When ZnTiW(PO4)3 (R3c, No. 161) is calculated with r2SCAN+U, the bulk modulus B_0 is 137 GPa.